Computed values

formula	system	theory	remark	log10 of the site-normalized net reaction rate in s⁻¹ at 150 °C, with competing channels neglected	log10 of the site-normalized net reaction rate in s⁻¹ at 250 °C, with competing channels neglected	log10 of the site-normalized net reaction rate in s⁻¹ at 350 °C, with competing channels neglected	log10 of the site-normalized net reaction rate in s⁻¹ at 450 °C, with competing channels neglected
amorphous SiO$_2$ with 4.1 OH/nm²	reaction OH* + MeSO3H → O3SMe* + H2O (MeSO3H = methanesulfonic acid), 1.45 nm² supercell, gas pressure 10 Pa	transition-state theory on HSE06-D3(BJ)//r2SCAN+rVV10	r2SCAN+rVV10 missed its lab check on sticking probabilities; one patch of a glass that a learned potential made; the slab has a lower form	2.8	2.6	1.7	1.0